HSE06 hybrid DFT run on corundum (Al2O3), carbon-gallium pair (C_Al–Ga_Al), charge +3, spin 1, about C1 symmetry, nucleus: O with 4 Al at 1.87 to 2.07 Å, 2.44 Å from the atom with the most spin finished: ¹⁷O A-tensor eigenvalue of smallest magnitude = 2.57 MHz, oxygen-17 hyperfine interaction tensor eigenvalue with the middle absolute value = 2.61 MHz, ¹⁷O principal hyperfine coupling constant (largest in magnitude) = -39.7 MHz, core correction A1c to the ¹⁷O Fermi-contact hyperfine coupling = 11.7 MHz
HSE06 hybrid DFT run on monoclinic ZrO2 (P21/c), hafnium-nitrogen pair (Hf_Zr–N_O), charge +2, spin 1/2, on the O site with 3 Zr at a mean 2.09 Å, about C1 symmetry, nucleus: O with 1 Hf at 2.13 Å and 3 Zr at 2.14 to 2.29 Å, 2.61 Å from the atom with the most spin finished: ¹⁷O A-tensor eigenvalue of smallest magnitude = -1.17 MHz, oxygen-17 hyperfine interaction tensor eigenvalue with the middle absolute value = -1.33 MHz, ¹⁷O principal hyperfine coupling constant (largest in magnitude) = -7.59 MHz, core correction A1c to the ¹⁷O Fermi-contact hyperfine coupling = 1.44 MHz
HSE06 hybrid DFT run on monoclinic HfO2, indium-lithium pair (In_Hf–Li_i), charge +1, spin 1/2, about C1 symmetry, nucleus: O with 3 Hf at 2.13 to 2.16 Å and 1 O at 2.33 Å, with the most spin finished: ¹⁷O A-tensor eigenvalue of smallest magnitude = 23.6 MHz, oxygen-17 hyperfine interaction tensor eigenvalue with the middle absolute value = 24.6 MHz, ¹⁷O principal hyperfine coupling constant (largest in magnitude) = -209 MHz, core correction A1c to the ¹⁷O Fermi-contact hyperfine coupling = 66.4 MHz